First-principles data

LaAsP4 (space group P21/m, No. 11); r2SCAN; elastic stiffness C11 82.7 GPa; elastic stiffness C12 41.2 GPa; elastic stiffness C13 39.8 GPa; elastic stiffness C22 140 GPa; elastic stiffness C23 45.9 GPa; elastic stiffness C33 112 GPa
RhNb2Ti3 (space group Cmmm, No. 65); r2SCAN; ħω_p 3.98 eV; root mean square (RMS) electron velocity on the Fermi surface 3.07 ×10⁵ m/s; ρ_0λ product 10.3 ×10⁻¹⁶ Ω m²; plasma frequency along the direction where it is lowest 3.78 eV; Drude plasma energy (maximum over directions) 4.09 eV; electrical resistivity times electron mean free path (ρ·λ) for transport along the best axis 9.57 ×10⁻¹⁶ Ω m²
Zn5Hf4Sc (space group P4/mmm, No. 123); r2SCAN; ħω_p 2.75 eV; root mean square (RMS) electron velocity on the Fermi surface 3.36 ×10⁵ m/s; ρ_0λ product 25.3 ×10⁻¹⁶ Ω m²; plasma frequency along the direction where it is lowest 2.23 eV; Drude plasma energy (maximum over directions) 2.97 eV; electrical resistivity times electron mean free path (ρ·λ) for transport along the best axis 21.3 ×10⁻¹⁶ Ω m²
AlInAg2Y4 (space group R-3m, No. 166); r2SCAN; ħω_p 2.82 eV; root mean square (RMS) electron velocity on the Fermi surface 3.49 ×10⁵ m/s; ρ_0λ product 22.6 ×10⁻¹⁶ Ω m²; plasma frequency along the direction where it is lowest 2.81 eV; Drude plasma energy (maximum over directions) 2.82 eV; electrical resistivity times electron mean free path (ρ·λ) for transport along the best axis 22.6 ×10⁻¹⁶ Ω m²
FeNi2Pt6 (space group Fmmm); r2SCAN; average volume per atom 14.0 Å³ per atom
Ir2Co7Fe (space group P-1, No. 2); r2SCAN; worst-axis resistivity scaling figure of merit ρ_0 × λ 12.7 ×10⁻¹⁶ Ω m²; transport spin polarisation 38 %
Ir6WV (space group P-6m2, No. 187); r2SCAN; bulk elastic modulus 366 GPa
Zr2Rh5Sn (space group Pbam); r2SCAN; EFG tensor eigenvalue V_zz for Zr -1.69 ×10²¹ V/m²; (V_xx − V_yy)/V_zz at the Zr site 0.07; magnitude of the Zr quadrupole coupling constant 7.21 MHz; highest nuclear quadrupole resonance frequency of zirconium 2.16 MHz; EFG tensor eigenvalue V_zz for Sn 5.30 ×10²¹ V/m²; (V_xx − V_yy)/V_zz at the Sn site 0.75
CaIrSn (space group P-62m); r2SCAN; ħω_p 3.09 eV; root mean square (RMS) electron velocity on the Fermi surface 4.03 ×10⁵ m/s; ρ_0λ product 23.9 ×10⁻¹⁶ Ω m²; plasma frequency along the direction where it is lowest 2.35 eV; Drude plasma energy (maximum over directions) 3.40 eV; electrical resistivity times electron mean free path (ρ·λ) for transport along the best axis 22.2 ×10⁻¹⁶ Ω m²
PdZr2Hf (space group P4/mmm, No. 123); r2SCAN; shear modulus μ 47.3 GPa; Young's modulus (Y) 126 GPa; Poisson's coefficient ν 0.33; crystal density 9.49 g/cc; bulk modulus B 121 GPa; A^U 1.7
Ga6PtBa (space group P4/mmm, No. 123); r2SCAN (remark: metallic, and in good metals electrons carry most of the heat); Pugh's ratio B/G 2.02; longitudinal sound velocity 4.01 km/s; shear sound velocity 2.19 km/s; average sound speed v_avg 2.44 km/s; θ_Debye 267 K; theoretical minimum κ_L 0.63 W m⁻¹ K⁻¹
LaScIn (space group P4/nmm); r2SCAN; worst-axis resistivity scaling figure of merit ρ_0 × λ 54.9 ×10⁻¹⁶ Ω m²; transport spin polarisation 54 %
InNaK2Br4 (space group P2/m, No. 10); r²SCAN+rVV10; density-of-states mass of conduction electrons 0.70 m0; effective conduction band density of states (300 K) 1.5e+19 per cm³; ΔE to next CB 0.96 eV; hole effective mass m_p* 2.4 m0; density-of-states mass m_d* for holes 3.3 m0; effective density of states at the valence band edge at 300 K 1.5e+20 per cm³
Ga8Ag3Er3 (space group Immm, No. 71); r2SCAN; minimum Ga–Ga interatomic distance 2.47 Å; Ag–Ga nearest-neighbor distance 2.62 Å; Er–Ga nearest-neighbor distance 3.05 Å
AlMn5V4 (space group P4/mmm, No. 123); r2SCAN; average volume per atom 13.6 Å³ per atom
PuHgRbSe3 (space group Cmcm, No. 63); r²SCAN+rVV10 shifted to the HSE06 gap; calculated absorption edge offset above E_g 0.18 eV; energy at which direct absorption first reaches 10 per micrometre 2.21 eV; linear absorption coefficient (direct transitions, 589 nm) 2.9 per μm; ideal solar cell efficiency for a 0.5 μm thick absorber with direct absorption only 23.9 %
Fe2Cu2Al3 (space group Cmmm); r2SCAN; ħω_p 2.81 eV; root mean square (RMS) electron velocity on the Fermi surface 3.79 ×10⁵ m/s; ρ_0λ product 25.0 ×10⁻¹⁶ Ω m²; plasma frequency along the direction where it is lowest 2.72 eV; Drude plasma energy (maximum over directions) 2.98 eV; electrical resistivity times electron mean free path (ρ·λ) for transport along the best axis 21.9 ×10⁻¹⁶ Ω m²
VPdK2S4 (space group Fddd, No. 70); r²SCAN+rVV10; worst-axis resistivity scaling figure of merit ρ_0 × λ 121 ×10⁻¹⁶ Ω m²
Sn3PdIrRhLa3 (space group P-6, No. 174); r2SCAN; Rh–Sn nearest-neighbor distance 2.81 Å; Ir–Sn nearest-neighbor distance 2.93 Å; Pd–Sn nearest-neighbor distance 2.93 Å; La–Ir nearest-neighbor distance 3.06 Å
Au2Cu5Rh (space group I4/mmm, No. 139); r2SCAN; interband contribution to ε_2 at 0.5 eV 91; interband contribution to ε_2 at 0.75 eV 52; interband contribution to ε_2 at 1 eV 71; interband contribution to ε_2 at 1.25 eV 53; interband contribution to ε_2 at 1.5 eV 33; interband contribution to ε_2 at 2 eV 19
Ir5RuSc6 (space group Cmmm, No. 65), 99Ru Mössbauer effect; r2SCAN; Ru isomer shift relative to Ru metal -0.21 mm/s; quadrupolar coupling constant at the Ru nucleus -0.04 mm/s
VAtO5 (space group Cc, No. 9); r²SCAN+rVV10; conduction-band effective mass 0.77 m0
La5NaS8 (space group I-4, No. 82); r2SCAN; bulk elastic modulus 67 GPa
ZnHfCaSb3 (space group P21/m, No. 11); r²SCAN+rVV10; Re(ε) at 633 nm 7.9; ε″(633 nm) 12